First-principles data

r²SCAN predicts that MnP-type NiSi in Pnma (-1.5% biaxial strain in the (001) plane) has a density of states within about 0.2 eV of the Fermi level of 0.253 states/eV per atom, an energy relative to the unstrained cell of 6.254 meV/atom and a mean in-plane stress, positive in tension of -5.501 GPa.
AM05 predicts that Ag2Cu3NiSn2 in R3m has a density of states within about 0.2 eV of the Fermi level of 0.349 states/eV per atom.
LDA gives VMo3P4 in Pmm2 (+3% uniaxial strain along [001]) a density of states within about 0.2 eV of the Fermi level of 0.576 states/eV per atom.
r2SCAN+rVV10 predicts that SnWTe4 in P-6m2 (+3% biaxial strain in the (0001) plane) has a density of states within about 0.2 eV of the Fermi level of 0.374 states/eV per atom.
r²SCAN gives an isolated sheet of MoSe2 a density of states within about 0.2 eV of the Fermi level of 0.353 states/eV per atom.
PBE+rVV10L predicts that hexagonal WC in P-6m2 has a density of states within about 0.2 eV of the Fermi level of 0.146 states/eV per atom.
LAK predicts that ReMoO6 in P4/mmm has a density of states within about 0.2 eV of the Fermi level of 0.163 states/eV per atom.
GGA-PBEsol gives RuNbN2 in P4/mmm (at 12 GPa) a density of states within about 0.2 eV of the Fermi level of 0.514 states/eV per atom and a mean Fermi velocity of 4.140 10⁵ m/s.
optB88-vdW gives WNbCrN3 in Imm2 a density of states within about 0.2 eV of the Fermi level of 0.403 states/eV per atom, a spin polarisation near the Fermi level of 26.37 % and a largest spin moment on one atom of 2.595 μB.
vdW-DF-cx gives CdGa2PbO6 in P-3m1 a density of states within about 0.2 eV of the Fermi level of 0.280 states/eV per atom.
PBE+D3(BJ) gives NbO2 in R3m (at 8 GPa) a density of states within about 0.2 eV of the Fermi level of 0.768 states/eV per atom and a mean Fermi velocity of 2.272 10⁵ m/s.
TPSS gives Ta2NbMoC4 in C2/m (+0.75% biaxial strain in the (100) plane) a density of states within about 0.2 eV of the Fermi level of 0.310 states/eV per atom.
GGA-PBE gives WTi2 in I4/mmm a density of states within about 0.2 eV of the Fermi level of 1.757 states/eV per atom and a mean Fermi velocity of 2.631 10⁵ m/s.
GGA-PBEsol predicts that PdPt2NiSi4 in Pm (+4.5% shear strain between [001] and [100]) has a density of states within about 0.2 eV of the Fermi level of 0.269 states/eV per atom, an energy relative to the unstrained cell of 9.946 meV/atom and a shear stress of 5.048 GPa.
LDA gives Mn2Pt3Ni3 in P4mm a density of states within about 0.2 eV of the Fermi level of 1.142 states/eV per atom, a spin polarisation near the Fermi level of 24.22 % and a largest spin moment on one atom of 3.305 μB.
GGA-PBEsol gives Pb5As in R32 (on the lattice of Pb5Sb) a density of states within about 0.2 eV of the Fermi level of 0.550 states/eV per atom.
GGA-PBE gives Ag2CuSn in Pmm2 (-1% uniaxial strain along [001]) a density of states within about 0.2 eV of the Fermi level of 0.266 states/eV per atom.
GGA-PBEsol predicts that silver subfluoride (Ag2F) has a density of states within about 0.2 eV of the Fermi level of 0.123 states/eV per atom.
r²SCAN predicts that ZrNbN2 in P-6m2 (+1% biaxial strain in the (0001) plane, other dimensions held) has a density of states within about 0.2 eV of the Fermi level of 0.413 states/eV per atom, a mean Fermi velocity of 4.036 10⁵ m/s, an energy relative to the unstrained cell of 4.856 meV/atom and a mean in-plane stress, positive in tension of 6.761 GPa.
WC gives PbGe in P-3m1 a density of states within about 0.2 eV of the Fermi level of 0.552 states/eV per atom and a mean Fermi velocity of 7.283 10⁵ m/s.
r²SCAN gives La2RuAlO6 in Fm-3m a density of states within about 0.2 eV of the Fermi level of 0.437 states/eV per atom.
LDA gives W4FeNiB4 in C2/m a density of states within about 0.2 eV of the Fermi level of 0.386 states/eV per atom.
rSCAN gives Nb3V3Sn2 in R32 (+1.6% biaxial strain in the (0001) plane) a density of states within about 0.2 eV of the Fermi level of 1.137 states/eV per atom.
GGA-PBE gives BaTiGe in P4/nmm (+1.6% biaxial strain in the (001) plane, other dimensions held) a density of states within about 0.2 eV of the Fermi level of 1.385 states/eV per atom, an energy relative to the unstrained cell of 3.595 meV/atom and a mean in-plane stress, positive in tension of 1.183 GPa.